When CsSrSb2As2 (Pm) is calculated with WC, the electronic density of states near the Fermi level (within about 0.2 eV) is 0.327 states/eV per atom.
When hexagonal AlNi2Sc (P63/mmc) is calculated with MS-B86bl, the electronic density of states near the Fermi level (within about 0.2 eV) is 0.771 states/eV per atom.
We ran PBEsol on cubic Au4MgY (F-43m) and found that its electronic density of states near the Fermi level (within about 0.2 eV) is 0.565 states/eV per atom, its Voigt–Reuss–Hill shear modulus is 30.50 GPa, its Hill-averaged Young's modulus is 84.49 GPa, its c11 is 147.9 GPa, its c12 is 110.0 GPa and its c44 is 42.01 GPa.
When rhombohedral GaNTi6 (R-3) is calculated with rev-vdW-DF2, the electronic density of states near the Fermi level (within about 0.2 eV) is 1.004 states/eV per atom.
When orthorhombic HgSeSn (Cmme) (under biaxial strain of +2% in the (001) plane) is calculated with HISS+SOC, the electronic density of states near the Fermi level (within about 0.2 eV) is 0.085 states/eV per atom.
We ran r2SCAN on tetragonal Mo3N4Ru3 (P4mm) (same cell size and shape as Nb3Mo3N4) and found that its electronic density of states near the Fermi level (within about 0.2 eV) is 0.692 states/eV per atom, its spin polarisation near the Fermi level is -24.98 % and its largest local magnetic moment (spin contribution) is 0.946 μ_B.
We ran LDA on tetrataenite (FeNi) ([001], [100] shear strain component = +1.2%) and found that its electronic density of states near the Fermi level (within about 0.2 eV) is 0.743 states/eV per atom, its mean Fermi velocity ⟨v_F⟩ is 3.890 10⁵ m/s, its spin polarisation near the Fermi level is -3.99 %, its largest local magnetic moment (spin contribution) is 2.305 μ_B, its strain-induced change in total energy is 0.747 meV per atom and its τ_shear is 1.945 GPa. Measurements on unstrained Fe0.5Ni0.5 (alloy, Fm-3m) find an ordered moment of 2.54 μB (single crystal, for Fe, 300 K, disordered, neutron scattering).
When BaCa2LaNi (P4/mmm) is calculated with HSE06, the electronic density of states near the Fermi level (within about 0.2 eV) is 0.665 states/eV per atom.
We ran r2SCAN on hexagonal C2PSbTi4 (P-6m2) and found that its electronic density of states near the Fermi level (within about 0.2 eV) is 0.480 states/eV per atom.
We ran r2SCAN on rock-salt TiC (Fm-3m) (+1.5% uniaxial strain along [110], other dimensions held) and found that its electronic density of states near the Fermi level (within about 0.2 eV) is 0.130 states/eV per atom, its strain-induced change in total energy is 3.455 meV per atom and its applied uniaxial stress (σ > 0 for tension) is 7.328 GPa.
When tetragonal FeP2 (I4/mcm) is calculated with PBEsol+SOC, the electronic density of states near the Fermi level (within about 0.2 eV) is 0.478 states/eV per atom.
We ran BLYP on Cu4HgO5 (I4/m) and found that its electronic density of states near the Fermi level (within about 0.2 eV) is 0.647 states/eV per atom.
We ran LDA on tetragonal AsBaMn2Sb (I4mm) (remark: not the ground state) and found that its electronic density of states near the Fermi level (within about 0.2 eV) is 0.804 states/eV per atom, its spin polarisation near the Fermi level is -16.22 % and its largest local magnetic moment (spin contribution) is 1.887 μ_B.
We ran HSE12s on ZrTaRu (I4mm) and found that its electronic density of states near the Fermi level (within about 0.2 eV) is 0.292 states/eV per atom and its mean Fermi velocity ⟨v_F⟩ is 7.153 10⁵ m/s.
We ran LAK on h-Al2Ti and found that its electronic density of states near the Fermi level (within about 0.2 eV) is 0.386 states/eV per atom.
When cubic AlHfRhRu (F-43m) is calculated with WC, the electronic density of states near the Fermi level (within about 0.2 eV) is 0.076 states/eV per atom.
We ran PBEsol on orthorhombic GeNiZn (Imma) and found that its electronic density of states near the Fermi level (within about 0.2 eV) is 0.520 states/eV per atom, its Voigt–Reuss–Hill shear modulus is 47.28 GPa, its Hill-averaged Young's modulus is 125.1 GPa, its ν_VRH is 0.323, its longitudinal sound speed in the polycrystalline material is 4.938 km s⁻¹ and its shear sound speed (polycrystalline) is 2.523 km s⁻¹.
When Sn7C (Amm2) is calculated with HSE06, the electronic density of states near the Fermi level (within about 0.2 eV) is 0.223 states/eV per atom.
When hexagonal N5V2W3 (P-6m2) is calculated with MS-PBEl, the electronic density of states near the Fermi level (within about 0.2 eV) is 0.422 states/eV per atom.
When YZrLi2 (Fm-3m) (on the lattice of YZrZn2) is calculated with TM, the electronic density of states near the Fermi level (within about 0.2 eV) is 1.270 states/eV per atom.
We ran HSE06 on Mo3S4Se2 (Cm) and found that its electronic density of states near the Fermi level (within about 0.2 eV) is 0.260 states/eV per atom.
When CaPtSiN (P4/nmm) is calculated with HISS+SOC, the electronic density of states near the Fermi level (within about 0.2 eV) is 0.164 states/eV per atom.
When tetragonal Au2BaCaZn (I-4m2) is calculated with HSE12s, the electronic density of states near the Fermi level (within about 0.2 eV) is 0.526 states/eV per atom.
We ran HSE06 on Ti2Pt3 (C2/m) and found that its electronic density of states near the Fermi level (within about 0.2 eV) is 0.624 states/eV per atom.